DFT results

## Sr2AgBr5 (space group C2/c)
r2SCAN+rVV10 results
Ag 4d electron count per atom (filled states): 9.9
VBM-referenced center of mass of the occupied Ag 4d partial DOS: -2.52 eV
Br 4p electron count per atom (filled states): 5.7
VBM-referenced center of mass of the occupied Br 4p partial DOS: -2.65 eV